DFT results

1. SiTe2 (silicon ditelluride) [I-42d]: WC calculated bandgap energy 1.01 eV
2. AsC2SnZr4 [P-6m2]: r²SCAN V/N 17.3 Å^3/atom
3. CaLaP4Ru4 [Cmmm]: HSE bulk modulus 106 GPa
4. Ga3Al2BN6 [P3m1]: GGA-PBEsol bulk modulus 207 GPa
5. Br3FHNa5 [Cm]: GGA-PBEsol bulk modulus 22 GPa
6. ordered Ti2Ga0.5In0.5 [P-6m2]: r²SCAN calculated bandgap energy 0.00 eV
7. GeSr4Te5 [I4/mmm], with the lattice vectors of Sr4SnTe5: r²SCAN+SOC calculated bandgap energy 1.04 eV
8. HfMoGe4 [C2/m]: r²SCAN mass per unit volume 9.534 g/cm3, nearest-neighbor distance averaged over all atoms 2.732 Å, unit cell dimension a 9.142 Å, lattice constant b 3.356 Å, c-axis length 6.901 Å, cell angle beta (conventional cell) 111.6 °
9. AlCo2Ge2 [P-3m1], (0001) in-plane biaxial strain of -1%: r²SCAN strain perpendicular to the (0001) plane 0.588 %
10. Rh2O3(II)-type alumina: HSE calculated lowest direct bandgap 7.504 eV [observed: Al2O3 (α (sapphire), R-3c): band gap 8.8 eV]
11. Mg2PbS3 [P-3m1]: PET-OMAD-S (machine-learned potential) frequency of the lowest Γ-point optical mode (negative values denote imaginary frequencies) 72.35 1/cm, average lattice thermal conductivity at room temperature 2.391 W/mK, phonon thermal conductivity perpendicular to the c-axis at room temperature 2.591 W/mK, κph ∥ c at room temperature 1.990 W/mK, isotopically pure lattice thermal conductivity κ_pure at room temperature, averaged over x, y and z 2.407 W/mK
12. AlBaHSn [P3m1]: HSE calculated bandgap energy 1.10 eV
13. B2 ruthenium aluminide [Pm-3m], (110) in-plane biaxial strain of -1.5%: r²SCAN (remark: without LO-TO splitting) highest Γ-point phonon frequency 354 1/cm
14. InSe3Y [P3m1]: DFT-LDA enthalpy of formation -1.17 eV atom⁻¹
15. HfSb2 (hafnium diantimonide) [I4/mcm]: HSE (remark: without LO-TO splitting) highest Γ-point phonon frequency 206 1/cm
16. ordered W0.25Mo0.75SeTe [P3m1], +1.12% shear deformation between [1-100] and [11-20]: r²SCAN+D3(BJ) (remark: without LO-TO splitting) highest Γ-point phonon frequency 344 1/cm